First-principles data

As4 Cd1 In2 Si1 (#121), neutral Cd_{In} center, 32-atom cell; r²SCAN; average nearest-neighbor outward relaxation at the defect site: -0.007 angstrom; largest displacement of a host atom: 0.032 angstrom
Ag5 Au2 Pd1 (#55), neutral Pd_{Au} center, 32-atom cell; r²SCAN; average nearest-neighbor outward relaxation at the defect site: -0.018 angstrom; largest displacement of a host atom: 0.041 angstrom
ordered Cd0.25Hg0.75Se0.75Te0.25 (#160), neutral Va_{Se} center, 32-atom cell; r²SCAN; average nearest-neighbor outward relaxation at the defect site: -0.015 angstrom; largest displacement of a host atom: 0.834 angstrom
F8 Sr1 Y2 (#123), neutral Va_{F} center, 33-atom cell; PBEsol; average nearest-neighbor outward relaxation at the defect site: -0.018 angstrom; largest displacement of a host atom: 0.089 angstrom
BiSF (Pnma), neutral F vacancy, 24-atom cell; r²SCAN+D3(BJ); average nearest-neighbor outward relaxation at the defect site: 0.030 angstrom; largest displacement of a host atom: 0.098 angstrom
Ca2 Cu4 Ga2 La1 (#12), neutral Va_{Ga} center, 27-atom cell; r²SCAN; average nearest-neighbor outward relaxation at the defect site: -0.029 angstrom; largest displacement of a host atom: 0.206 angstrom
Mo4 P6 Ta1 W1 (#1), neutral Va_{P} center (site 1 of 2), 36-atom cell; r²SCAN; average nearest-neighbor outward relaxation at the defect site: 0.016 angstrom; largest displacement of a host atom: 0.067 angstrom
Ir6 Mo1 Rh1 (#187), neutral Rh_{Ir} center (site 2 of 2), 24-atom cell; r²SCAN; average nearest-neighbor outward relaxation at the defect site: 0.001 angstrom; largest displacement of a host atom: 0.006 angstrom
SrPdRhGe2 (P4/nmm), neutral Sr vacancy, 30-atom cell; r²SCAN; average nearest-neighbor outward relaxation at the defect site: -0.025 angstrom; largest displacement of a host atom: 0.062 angstrom
Cu1 In1 O8 W2 (#3), neutral Va_{O} center (site 2 of 4), 24-atom cell; HSE06; average nearest-neighbor outward relaxation at the defect site: 0.059 angstrom; largest displacement of a host atom: 0.336 angstrom
Ag1 Sn3 Zr5 (#193), neutral Va_{Sn} center, 36-atom cell; r²SCAN; average nearest-neighbor outward relaxation at the defect site: -0.240 angstrom; largest displacement of a host atom: 0.891 angstrom
Ag3 Au12 Pd1 (#123), neutral Va_{Au} center (site 4 of 5), 32-atom cell; r²SCAN; average nearest-neighbor outward relaxation at the defect site: -0.041 angstrom; largest displacement of a host atom: 0.093 angstrom